| compound | symmetry | case | method | result |
|---|---|---|---|---|
| orthorhombic IrGe | Pnma | (110)-oriented surface, 7.5 Å thick film | r²SCAN | E_vac − EF 4.80 eV |
| AcCN2F | P21/m | neutral C interstitial, 40-atom cell | HSE06 | largest atomic shift in the host crystal 0.807 Å |
| orthorhombic magnesium sesquicarbide (Mg2C3) | Pnnm | (100)-oriented surface, 7.9 Å thick film | HSE12s | VBM depth below vacuum 4.91 eV |
| monoclinic Zn5CdBe2S4Te4 | Cm | - | r²SCAN | computed electronic band gap 1.14 eV |